Task: estimate the GGA-PBEsol result for Ga2S3 in C2.
Answer: D_calc 3.76 g/cm^3
Experiment gives Ga2S3 (α, monoclinic, Cc) a density of 3.74 g/cm³.